* SrIn2N2 [P63/mmc], (11-20) surface, 7.0 Å film: BEEF-vdW IP 3.51 eV
* GaV2C [P6_3/mmc], Pb on the Ga site, 1/8 substitution: LDA electronic density of states near the Fermi level (within about 0.4 eV) 0.627 states/eV per atom
* Zr3Hf2C5 [C2/m]: SevenNet-0 (machine-learned potential) (remark: without LO-TO splitting) highest-frequency Γ mode without LO–TO splitting 628 cm-1
* Al16Pt7Ti6 [Fm-3m]: GGA-PBEsol formation energy -0.81 eV atom⁻¹